NdAlBi₂ in P6/mmm, no. 191 / r²SCAN+rVV10 / crystal density 8.53 g cm⁻³ / signed distance to the hull of all other phases (positive above) 53 meV/atom / DOS at EF 0.25 per eV per atom
ZrSnW2N6 in C2/c / r²SCAN+rVV10 / crystal density 7.50 g cm⁻³ / signed distance to the hull of all other phases (positive above) 112 meV/atom / energy of cohesion 6.15 eV per atom
RbK₂LiGe₃Si in Pnma, no. 62 / r²SCAN / crystal density 2.88 g cm⁻³ / signed distance to the hull of all other phases (positive above) 6 meV/atom / energy of cohesion 2.82 eV per atom
GaMo3N5 in Cmcm / r²SCAN / crystal density 7.60 g cm⁻³ / signed distance to the hull of all other phases (positive above) 125 meV/atom / energy of cohesion 5.31 eV per atom / DOS at EF 0.07 per eV per atom
HfTa₂W₄ in R3̄m, no. 166 / r²SCAN / crystal density 16.98 g cm⁻³ / signed distance to the hull of all other phases (positive above) 71 meV/atom / energy of cohesion 7.80 eV per atom / DOS at EF 0.53 per eV per atom
Ta₂VMnFe₂Sb₃ in P3m1, no. 156 / r²SCAN / crystal density 9.95 g cm⁻³ / signed distance to the hull of all other phases (positive above) 77 meV/atom / energy of cohesion 4.67 eV per atom / DOS at EF 0.41 per eV per atom
NaLi₂Mn₄N₃S in P4mm, no. 99 / r²SCAN / crystal density 3.64 g cm⁻³ / signed distance to the hull of all other phases (positive above) 274 meV/atom / energy of cohesion 3.67 eV per atom / DOS at EF 0.30 per eV per atom
Ag₃Ga₂P₃ in P2, no. 3 / r²SCAN+rVV10 / crystal density 6.05 g cm⁻³ / signed distance to the hull of all other phases (positive above) 70 meV/atom / energy of cohesion 3.47 eV per atom / DOS at EF 0.14 per eV per atom
RuSi₂O₆ in P2₁, no. 4 / r²SCAN / crystal density 3.92 g cm⁻³ / signed distance to the hull of all other phases (positive above) 61 meV/atom / energy of cohesion 5.98 eV per atom / DOS at EF 0.07 per eV per atom
SmBiMn₂Si₂O₁₀ in C2, no. 5 / r²SCAN / crystal density 6.05 g cm⁻³ / signed distance to the hull of all other phases (positive above) 15 meV/atom
Mn₂GaPo in I4/mmm, no. 139 / r²SCAN / crystal density 7.32 g cm⁻³ / energy of cohesion 3.06 eV per atom / DOS at EF 0.488 per eV per atom
Cu₂Ge₂Te₃ in Imm2, no. 44 / r²SCAN+rVV10 / crystal density 6.01 g cm⁻³ / signed distance to the hull of all other phases (positive above) 36 meV/atom / energy of cohesion 3.47 eV per atom / DOS at EF 0.14 per eV per atom